{"formula": "orthorhombic ScAlZrO5", "sg": "Amm2, #38", "case": "6 GPa", "xc": "DFT-HSE06", "computed minimum direct band gap [eV]": 6.051}
{"formula": "orthorhombic Sb2GeO5", "sg": "Cmc21, #36", "case": "applied [100]–[001] shear of +1.5%", "xc": "HSE06@PBE", "computed minimum direct band gap [eV]": 3.476}